| crystal | symmetry | system | theory | computed bandgap energy [eV] |
|---|---|---|---|---|
| Al4CO4 | Cmc2_1 | uniaxial strain ε = +2% along [010] | LDA | 3.9 |
| Co2NiSi3P6 | C2 | - | PBEsol | 0.0 |
| tau-MnAl | - | uniaxial strain ε = +0.5% along [100] | HISS | 0.0 |
| GaB2N2As | P3m1 | fixed GaB2N2P cell | HSE06 | 0.0 |